Simulation summary

At the ωB97X-D3(BJ) level, gaseous Cr(C6H6)(CO)3 (name: (benzene)tricarbonylchromium) shows a zero-point energy of 3.552 eV.
According to ωB97M-V//ωB97X-D3(BJ), the dissociative ionization of the gas-phase pyridine adduct ScCl3·py by electron impact into ScCl2·py⁺, neutral Cl and 2 electrons (py: pyridine) (remark: not checked against measurements) has a 0 K thermochemical threshold energy of 11.01 eV.
According to optB88-vdW//rev-vdW-DF2, SiH(CH3)3 adsorbed on the (110) face of molybdenum already covered with 2.3 cyclopentadienyl ligands per square nanometer (surface cell area 1.75 nm²) (remark: the same calculation in rev-vdW-DF2 missed its lab check on clean surfaces; an adsorbed state may be short-lived) has a chemisorption or physisorption energy (negative if bound) of -0.81 eV.
According to HSE06-D3(BJ)//r²SCAN+rVV10, the reaction O-Pd(acac)* + H2 → O-PdH* + Hacac (co-reactant's ligand exchange; following O-H* + Pd(acac)2 → O-Pd(acac)* + Hacac; the grafted Pd is bonded to one O and one OH of the surface) on α-cristobalite SiO2(101) with 4.9 single silanols per nm² (1.63 nm² cell) has a calculated E_LUMO − E_HOMO of the thin slab before the step (surface states counted) of 4.13 eV, an E_HOMO − E_vac of the slab before the reaction step of -6.68 eV, a lowest unoccupied eigenvalue of the slab prior to the step (E_vac = 0) of -2.55 eV, a calculated E_gap (thin slab, incl. surface states, TS) of 2.78 eV, a calculated thin-slab band gap including surface states after the reaction and removal of any gaseous product of 4.54 eV and an energy of the slab's highest occupied state with respect to vacuum after reaction and desorption of any gaseous byproduct of -7.00 eV.
At the G0W0@ωB97X-D3(BJ)//ωB97X-D3(BJ) level, gaseous Mo(O2CH) (name: (formato)molybdenum) (remark: not checked against measurements) shows an electron binding energy of occupied level 13, numbered downward from the highest with degenerate levels taken together of 32.8 eV.
At the PBEsol ΔSCF on r²SCAN+rVV10 geometries level, a surface Hf atom (bonded to 5 O and N, and to F of the adsorbate; 1.1 Å below the adsorbate-free surface's top heavy atom; one of 2 alike) beside reacted hexafluorobutadiene (split into C4F5 (on O) and F (on Hf)) on aminated m-HfO2(001) (3.8 μ-NH2 nm⁻², 3.8 μ-OH nm⁻²) (areal coverage of 0.95 per square nanometer) (remark: its lab check passed, but had no case like this; the surface is metastable, as it has a lower form; other products may be lower; less sure for a transition metal in a compound) shows a Hf 4f7/2 CLS relative to the substrate component of -0.18 eV.
According to ωB97M-V/SMD//B3LYP-D4 with 12 explicit outer waters, Pd(C2H4NO2)(H2O)2+ + C2H4NO2- = Pd(C2H4NO2)2 + 2 H2O (in aqueous solution) (ligand, in any protonation state: glycinate) (remark: this method missed its lab check; the method's mean absolute error on like measurements is 2.5 log units) has a base-10 logarithm of the binding constant K at 25 °C of 12.2 and a ΔG° of reaction at 25 °C of -69.8 kJ/mol.
According to r²SCAN+rVV10, the etch step *OH + *OH → *O + H2O(g) (H2O forming from OH and a neighbouring OH; once the site has reacted with 2 HBr) on bare (101) surface of anatase TiO2 (1.16 nm² surface cell) (remark: the initial surface may have a lower form) has a ZPE correction to the activation barrier of -0.06 eV and a ΔZPE (separated products minus reactants) of -0.06 eV.
At the RPBE at r²SCAN's lattice level, the Si–Si complex (Si_Zr–Si_Zr) in monoclinic ZrO2 in P21/c, No. 14 (charge 0, C1 symmetry, local vibrational mode: the highest of 3) (remark: its lab check passed, but had no case like this) shows a harmonic vibrational frequency (72-site supercell, single k-point) of 878 cm-1.
At the rev-vdW-DF2 level, scission of surface-bound Ni(C2H4)Cl into surface-bound NiCl and C2H4 on Ni(111) shows a d(Ni–C) at the transition state for the bond being cleaved of 2.69 Å, a modulus of the imaginary harmonic frequency of the transition structure on a rigid slab of 64 cm-1, a Bader charge on the adsorbate in the transition state (net) of -0.48 e and a zero-point vibrational energy correction to the forward reaction barrier of -0.06 eV.
According to r²SCAN on r²SCAN+rVV10 geometries, a surface W atom (bonded to O and 10 W, and to N of the adsorbate; 1.0 Å below the adsorbate-free surface's top heavy atom) beside the adsorbed product of the step SiMe3(NMe2) → SiMe3* + NMe2* on W(110)-(2×1) with 0.5 ML of O in threefold hollow sites (areal coverage of 0.88 per square nanometer) (remark: the product may have lower forms) has a ground-state q_Bader(W) of 0.68 e and a Q_Bader of W (final state, incl. core-hole charge) of 0.13 e.
According to DFT-r2SCAN, an O atom (bonded to 3 Ga; 3.06 Å from the defect) at an O vacancy holding one H (charge +1; as H on metal; the missing O was bonded to 3 Ga; nearest metals Ga at 1.9 Å, Ga at 2.1 Å, Ga at 2.4 Å, Ga at 3.4 Å and Ga at 3.6 Å) in indium gallium oxide (amorphous, 1 In per 5 Ga) (remark: such values missed their lab check; a learned potential made the glass; includes a lasting rearrangement of the glass) has a nuclear quadrupole coupling constant C_Q of ¹⁷O of 6.41 MHz and an asymmetry ηQ of the quadrupole coupling tensor of 0.30.
At the r²SCAN+rVV10 level, the reaction ZnEt2 → ZnEt* + Et* (dissociative adsorption) on bare RuO2(110) (1.18 nm² cell) (remark: r2SCAN+rVV10's magnetism here may be an artefact) shows a ΔE_ZPE of the intrinsic activation barrier (adsorbed state → TS) of -0.01 eV, a ZPE correction to the apparent activation barrier, measured from the separated reactants of 0.01 eV, a zero-point vibrational energy (ZPVE) correction to the adsorption energy of the reactant before it reacts of 0.02 eV and a difference in zero-point energy between the product and the separated reactants (product minus reactants) of 0.02 eV.
At the PBEsol ΔSCF on r²SCAN+rVV10 geometries level, a Cl atom (bonded to 2 Ir of the surface) of the adsorbed product of the step MoCl4* → MoCl3* + Cl* (earlier: MoCl5 dissociates at its bond to Cl) on bare Ir(111) (coverage 0.98 per nm²) (remark: not checked against measurements; the product may have lower forms) shows a ΔBE(Cl 2p3/2) vs. Cl bonded to H in HCl(g) (adsorbate-free surface work function Φ added) of -3.51 eV.
At the r²SCAN on r²SCAN+rVV10 geometries level, a Ru atom (bonded to 7 C, and to N and Si of the surface) of intact adsorbed Ru(EtCp)2 on clean β-Si3N4(0001) surface (areal coverage of 0.67 per square nanometer) (remark: the surface is metastable, as it has a lower form; partly dissociated, with a bond stretched by over 18%) shows a ground-state q_Bader(Ru) of 0.42 e, a Q_Bader of Ru (final state, incl. core-hole charge) of 0.11 e and a change in adsorbate Bader electron population from the ground state to the core-hole state (overestimates electron transfer) of 0.50.
At the optB86b-vdW level, a bilayer of ZrSSe (Se-Zr-S from the bottom) on ZrSe2 in AbC AcB stacking (sites lettered from the bottom, anions in capitals, strained to a common lattice) (remark: not checked against measurements; sensitive to the choice of valence shells) shows a d_int (distance between the layers' facing atomic planes) of 3.065 Å.